Within transition-state theory on rev-vdW-DF2//r2SCAN+rVV10, the reaction MoO2Br* + H2 → MoHO2* + HBr on methylated amorphous SiO2 (a model of SiOCH), with 2.8 Si-CH3 and 1.4 OH per nm², carrying the product of O-H* + MoO2Br2 → O-MoO2Br* + HBr (1.45 nm² cell, gas at 10 Pa) (remark: not checked against measurements; one patch of a glass that a learned potential made; the slab may have a lower form) is found to have a log10 of the net rate per site in s⁻¹ at 150 °C, ignoring competing reactions of -14.7, a log10 of the net rate per site in s⁻¹ at 250 °C, ignoring competing reactions of -11.4, a log10 of the net rate per site in s⁻¹ at 350 °C, ignoring competing reactions of -9.1 and a log10 of the net rate per site in s⁻¹ at 450 °C, ignoring competing reactions of -7.5.